Calculated properties

We ran LDA on cubic Mn1 Pb1 [P2_13] (remark: doubtful: it includes the strain energy of another functional's geometry) and found that its formation energy is 0.5 eV per atom.